According to HISS+SOC, MgZrPdAg (space group F-43m) has a theoretical E$_{gap}$ of 0.00 eV.
According to optB88-vdW, orthorhombic MgGe$_2$O$_5$ (space group Cmcm, no. 63) has a theoretical E$_{gap}$ of 2.64 eV.
According to HSE06, HgZnTe2 (space group P-4m2) (+3% biaxial strain in the (001) plane, other dimensions held) has a theoretical E$_{gap}$ of 0.71 eV.
According to PBEsol, tetragonal Al$_2$PBi (space group I-42d, no. 122) (under uniaxial strain of -1.5% in the [001] direction) has a theoretical E$_{gap}$ of 0.72 eV.